Simulation summary

Crystal & Space group & Case & Functional & Remark & E$_{form}$ [eV atom⁻¹] & observed \\
\hline
monoclinic C$_{3}$H$_{3}$BrN$_{2}$O$_{3}$ & P2$_{1}$/m & - & LDA & doubtful: it includes the strain energy of another functional's geometry & -0.3 & - \\
monoclinic Pb$_{3}$Zn$_{3}$S$_{2}$Se$_{4}$ & Cm & - & r2SCAN & - & -0.6 & - \\
LuPo & P63/mmc & - & PBEsol & - & -0.7 & - \\
Zr6NiBi2 & P-62m & - & PET-OMat-S (machine-learned potential) & - & -0.4 & - \\
tetragonal Hf-Pt-Mn compound HfPtMn & I4mm & - & r2SCAN & - & -0.7 & - \\
monoclinic copper bismuth oxide (Cu$_{5}$BiO$_{5}$) & C2/m & - & LDA & doubtful: it includes the strain energy of another functional's geometry & -0.6 & - \\
trigonal CoSb$_{2}$O$_{6}$ (cobalt antimonate) & P-31m & - & HSE06 & doubtful: it includes the strain energy of another functional's geometry & -1.5 & - \\
tetragonal uranium palladium arsenide (UPdAs$_{2}$) & P4/nmm & - & r2SCAN & - & -0.8 & - \\
carbon dioxide-I & - & - & PBEsol & doubtful: it includes the strain energy of another functional's geometry & -1.3 & - \\
orthorhombic cadmium tin sulfide (CdSnS$_{2}$) & Amm2 & - & r2SCAN+rVV10 & - & -0.5 & - \\
trigonal HfTa$_{2}$S$_{2}$Se$_{4}$ & P3m1 & - & r2SCAN+D3(BJ) & - & -1.2 & - \\
rhombohedral zinc molybdenum fluoride (ZnMoF$_{6}$) & R-3 & - & RPA@r2SCAN & - & -2.5 & - \\
ScAl4N5 & Imm2 & - & PBEsol & - & -1.5 & - \\
cubic zirconium titanium selenide (Zr$_{3}$TiSe$_{8}$) & P-43m & - & LDA & - & -1.1 & - \\
tetragonal palladium copper phosphide (PdCu$_{5}$P) & P4/mmm & - & revTPSS & - & 0.0 & - \\
triclinic C$_{12}$H$_{18}$Cd$_{2}$Cl$_{4}$N$_{6}$S$_{2}$ & P-1 & - & PBEsol+D3(BJ) & doubtful: it includes the strain energy of another functional's geometry & -0.3 & - \\
triclinic C$_{38}$H$_{52}$N$_{2}$Se$_{2}$ & P-1 & - & r2SCAN+D3(BJ) & doubtful: the cell isn't fully relaxed & -0.1 & - \\
triclinic BaSrCuAsO & P-1 & - & PBEsol & - & -1.4 & - \\
monoclinic Ba-Ag-Bi compound Ba$_{3}$Ag$_{2}$Bi$_{4}$ & C2/m & - & WC & doubtful: it includes the strain energy of another functional's geometry & -0.6 & - \\
Ti3VCo4 & P4/mmm & - & SevenNet-l3i5 (machine-learned potential) & doubtful: it relaxed to a cell whose proportions differ from the given one's by over 8% & -0.3 & - \\
trigonal Pb$_{3}$S$_{2}$Te & P-3m1 & P3m1 ordering, 17% unlike pairs & HSE06 & - & -0.5 & - \\
cubic WO$_{2}$ (tungsten dioxide) & Fm-3m & - & RPA@r2SCAN & - & -1.6 & WO2 (P21/c): formation enthalpy -570 kJ/mol (298 K) \\
monoclinic SO$_{2}$ (sulfur(IV) oxide) & P2$_{1}$ & - & LDA & doubtful: it includes the strain energy of another functional's geometry & -1.2 & - \\
TaSn2S3Se3 & P3m1 & - & HSE06+D3(BJ) & doubtful: it includes the strain energy of another functional's geometry & -0.6 & - \\